Calculated properties

Compound & Case & Theory & Remark & Result \\
\hline
O-site F in amorphous In-Ga mixed oxide ([In]:[Ga] = 1:1) & - & HSE06 (relaxed in HSE06) & a learned potential made the glass; not checked against measurements; a lower hop is often missed; one hop doesn't show how mobile it is & standard deviation over sites of the lowest single-hop barrier (charge +1, F moves to another place) 0.70 eV \\
a bilayer of WSSe (Se-W-S from the bottom) on WSSe (S-W-Se from the bottom) sliding from AbA BcB to AbA CaC stacking & at +2% biaxial strain, sites lettered from the bottom, anions in capitals & LDA & not checked against measurements; the LDA lacks long-range dispersion & interlayer binding energy 12.23 meV/Å² \\